DFT results

Ti2NbN3 in I4/mmm, tetragonal, (001) surface, film 19.4 angstroms in thickness by revPBE (remark: doubtful: it includes the strain energy of another functional's geometry) -> E_surf 1.09 J/m^2
Pb3SSeTe in P3m1, trigonal, (11-20) surface, film 6.5 angstroms in thickness by PBE (remark: doubtful: it includes the strain energy of another functional's geometry) -> E_surf 0.40 J/m^2
HfTiO4 in P21/m, (010) surface, 7.3 Å film by SevenNet-l3i5 (machine-learned potential) -> E_surf 0.59 J/m^2
rock-salt HfN, (001) surface, film 18.2 angstroms in thickness by rev-vdW-DF2 (remark: doubtful: it includes the strain energy of another functional's geometry) -> E_surf 1.88 J/m^2
AuIn2 in Fm-3m, (110) surface, 7.1 Å film by PBE -> E_surf 0.50 J/m^2
NbMoN2 in P-6m2, hexagonal, (11-20) surface, film 7.2 angstroms in thickness by r2SCAN -> E_surf 2.37 J/m^2
MnP-type PtSi, (001) surface, film 11.8 angstroms in thickness by PBE (remark: doubtful: it includes the strain energy of another functional's geometry) -> E_surf 1.41 J/m^2
Sc2InN3 in Immm, (001) surface, 19.2 Å film by PET-OMAD-S (machine-learned potential) -> E_surf 2.71 J/m^2
Y2ScAlO6 in P-6m2, hexagonal, (11-20) surface, film 3.5 angstroms in thickness by WC (remark: doubtful: it includes the strain energy of another functional's geometry) -> E_surf 1.15 J/m^2
PbCdSeTe in R3m, rhombohedral, (11-20) surface, film 4.3 angstroms in thickness by PBEsol -> E_surf 0.21 J/m^2
ScGaN2 in P3m1, (11-20) surface, 6.7 Å film by PBEsol -> E_surf 1.46 J/m^2
YTaGa6 in I4mm, tetragonal, (100) surface, film 4.0 angstroms in thickness by r2SCAN (remark: doubtful: it includes the strain energy of another functional's geometry) -> E_surf 1.11 J/m^2
TiRe in Cmmm, orthorhombic, (010) surface, film 4.6 angstroms in thickness by PET-OMAD-S (machine-learned potential) -> E_surf 2.49 J/m^2
PbSn3O8 in Cmmm, orthorhombic, (100) surface, film 10.2 angstroms in thickness by SevenNet-0 (machine-learned potential) -> E_surf 0.90 J/m^2
rock-salt TiN, (001) surface, film 19.1 angstroms in thickness by PBE -> E_surf 1.25 J/m^2
AuAlAsBr in Cc, monoclinic, (010) surface, film 22.8 angstroms in thickness by PBEsol -> E_surf 0.32 J/m^2